Calculated properties

carbon at the symmetric [11̄0] tilt boundary Σ3 (112) of fcc rhodium, interstitial, 5.65 solute atoms per nm² by PBEsol + Landauer transport (remark: the same calculation in r2SCAN missed its lab check on pure metals' clean boundaries; the solute changed the boundary's structure; the functionals differ widely on the added resistance; may not be converged) → increase in resistance-area product over the clean boundary 0.018 fΩ m², RA product 0.403 fΩ m², mean electron reflection probability 48.1 %, conductance per area from the Landauer formula 1.192 ×10¹⁵ S/m²
F solute at the bcc Mo Σ7 (321)[1̄11] STGB, interstitial, 5.38 solute atoms per nm² by LAK + Landauer transport (remark: the same calculation in r2SCAN missed its lab check on pure metals' clean boundaries; may not be converged) → increase in resistance-area product over the clean boundary 0.375 fΩ m², RA product 1.18 fΩ m², mean electron reflection probability 57.4 %, conductance per area from the Landauer formula 0.4880 ×10¹⁵ S/m²
W at the Σ11 (113)[1-10] symmetric tilt grain boundary in fcc Cu, substituting for Cu, 1.18 solute atoms per nm² by PBEsol + Landauer transport (remark: the same calculation in r2SCAN missed its lab check on pure metals' clean boundaries; may not be converged) → increase in resistance-area product over the clean boundary 0.395 fΩ m², RA product 0.460 fΩ m², mean electron reflection probability 34.4 %, conductance per area from the Landauer formula 0.7464 ×10¹⁵ S/m²
molybdenum incorporated on the ruthenium sublattice at the Σ5 (310) symmetric tilt grain boundary about [001] in CsCl-type RuAl, 3.55 solute atoms per nm² by LAK + Landauer transport (remark: the same calculation in r2SCAN missed its lab check on pure metals' clean boundaries; may not be converged) → increase in resistance-area product over the clean boundary 0.52 fΩ m², RA product 3.09 fΩ m², mean electron reflection probability 80.1 %, conductance per area from the Landauer formula 0.2589 ×10¹⁵ S/m²